DFT results

NbCrC2 (11-20) surface in P-6m2, t_film = 8.7 Å | GGA-PBE (remark: doubtful) | work function 3.77 eV